* reaction Ir(Me-amd)(CO)2* → Ir(Me-amd)(CO)* + CO* on Ir(111) precovered with 7.4 Si per nm², 1.61 nm² cell, Me-amd: N,N'-dimethylacetamidinate: harmonic transition-state theory on rev-vdW-DF2 (remark: this method missed its lab check on clean surfaces' barriers; the surface itself rearranges; the barrier may be far too high, as the path may not begin at the reactant's lowest pose; may be too fast, as any rise to the separated fragments isn't counted) log10(kf/s⁻¹) at 200 °C -5.2, log10(kf/s⁻¹) at 300 °C -1.9, log10(kf/s⁻¹) at 400 °C 0.4
* near-interface Si vacancy in SiO2/Si(111), 4.9 Å into the Si from interface 1, at a site bonded to 4 Si: HISS (remark: one site in one model; shallow levels aren't counted; a nearby site is lower; a lower state of another sort isn't counted) equilibrium charge state at EF = E_VBM of Si 1 e, thermodynamically stable charge state for EF at the Si CBM -1 e
* surface-fluorinated wurtzite ZnO(10-10), θ(F) = 11.9 nm⁻², ligand transfer F* + Zn(C2H5)2 → C2H5* + ZnF(C2H5), which hands C2H5 to a top Zn atom (originally bonded to 4 F and 1 O), 1.34 nm² cell: rev-vdW-DF2//r²SCAN+rVV10 (remark: r2SCAN+rVV10 missed its lab check on barriers; a more strongly bound state lies off this path; its electronic state is in doubt; other bonds change too; the saddle may be that of another motion; the surface is metastable, as it has a lower form) overall barrier height with desorption, max(Ej − Ei) for state j after state i 0.73 eV
* gaseous Te(tBu)Cl, name: (tert-butyl)chlorotellurium: G0W0@ωB97X-D3(BJ)//ωB97X-D3(BJ) (remark: not checked against measurements) ionisation energy of occupied level 2, counted from the highest, degenerate levels grouped 10.0 eV, ionisation energy of occupied level 3, counted from the highest, degenerate levels grouped 11.8 eV, ionisation energy of occupied level 4, counted from the highest, degenerate levels grouped 12.3 eV, ionisation energy of occupied level 5, counted from the highest, degenerate levels grouped 12.4 eV, ionisation energy of occupied level 6, counted from the highest, degenerate levels grouped 12.6 eV, ionisation energy of occupied level 7, counted from the highest, degenerate levels grouped 13.5 eV
* Sn substituting for Cu at the Σ5 (310)[001] symmetric tilt grain boundary in θ-CuAl2, 1.1 solute atoms per nm²: DFT-PBEsol (remark: not checked against measurements; may include another fault beside the boundary) energy of segregation from the same kind of site in bulk CuAl2 to the most stable site (negative if bound) -0.24 eV
* HfSiO4 (I41/amd), Co on Hf's site, charge +1, spin 3, about C1 symmetry, nucleus: O with 1 Si at 1.64 Å, 1 Co at 1.93 Å and 1 Hf at 2.28 Å, 1.93 Å from the atom with the most spin: DD-PBE0 on HSE06 geometries (remark: a lower, rearranged state exists; the ground state is unsure) a_iso(¹⁷O) -16.5 MHz, axial component of the ¹⁷O hyperfine tensor, (A∥ − A_iso)/2 -1.92 MHz, eQV_zz/h at the ¹⁷O nucleus -4.13 MHz, local spin population from Voronoi analysis 0.154 electrons
* product-side complex on the gas-phase silylation pathway from IrCl3 + SiH2Cl2 to Ir(SiHCl2)Cl2 + HCl, triplet: ωB97X-D3(BJ) r(Ir–Cl) of the scissile bond 2.64 angstrom, Mayer bond order for the iridium–chlorine bond that undergoes cleavage in the reaction 0.32, r(H–Si) of the scissile bond 3.09 angstrom, Mayer bond order for the hydrogen–silicon bond that undergoes cleavage in the reaction 0.00, Ir–Si distance (bond formed in the reaction) 2.26 angstrom, MBO of the Ir–Si bond that forms in the reaction 1.10
* initially clean α-Al2O3(0001) slab in which 2.9 oxygen atoms per nm² have each been exchanged for 2 Cl, 1.37 nm² cell: r²SCAN+rVV10 (remark: a rebuilt layer, which a real surface needn't reach; from a provisional projection) average Al-O back-bond ICOHP before surface modification (bonds that stay intact, surface Al that receives 1 added Cl) -6.14 eV, ICOHP_avg,after of retained Al–O back bonds for surface Al coordinated by 1 added Cl -5.62 eV
* amorphous mixed oxide of indium, gallium and zinc in the atomic proportions 10:1:1, In atom (bonded to 6 O; 2.76 Å from the defect) at interstitial H (charge -1; as a hydroxyl; nearest metals In at 2.6 Å, In at 2.6 Å, In at 2.7 Å, In at 2.8 Å and In at 3.1 Å): DFT (r2SCAN) (remark: not checked against measurements; a learned potential made the glass; it may ionize in a larger cell; metals trap two of the electrons, and in HSE06 such forms are almost never as stable as charge +1; without the cell's charged background, about 0.2 eV higher per unit of positive charge; with the core hole its sign may differ) initial-state ΔBE(In 1s) vs. the In mean in the defect-free film -0.15 eV, initial-state contribution to the In 1s binding energy shift, referenced to the same atom with no defect present 0.28 eV
* ScAl (Pm-3m), Ti migration by the vacancy mechanism, on Al's site, paired with a vacancy of Al: PBEsol on r²SCAN geometries (remark: the same calculation in r2SCAN missed its lab check; the whole cell distorts, so it may depend on the cell's size; an upper bound) activation energy for diffusion with a frozen-in vacancy concentration 2.83 eV
* the reaction Ni(iPr-amd)2(g) + Al(CH3)3(g) → NiAl(s) + 2 CH3CH(CH3)NC(CH3)NC(CH3)CH3(g) + 3/2 C2H4(g) + 5/2 H2(g), iPr-amd: N,N'-diisopropylacetamidinate: rev-vdW-DF2 (remark: this method missed its lab check, putting depositions too far uphill) reaction energy (electronic) 1.00 eV, ΔG_rxn (200 °C, each gas at 1 bar) -2.18 eV, ΔG_rxn (300 °C, each gas at 1 bar) -2.72 eV, ΔG_rxn (400 °C, each gas at 1 bar) -3.27 eV
* baddeleyite (zirconia), Cr substituting for Zr, charge +1, spin 1/2, about C1 symmetry, nucleus: Zr with 7 O at 2.06 to 2.31 Å, 3.33 Å from the atom with the most spin: r²SCAN on HSE06 geometries (remark: hardly checked against measurements for such a metal; the isotropic part is numerically unsure by about 3 MHz; the isotropic part lacks core polarization; in a test radical the isotropic part was over 25% off the all-electron value) isotropic hyperfine parameter a for zirconium-91 -9.06 MHz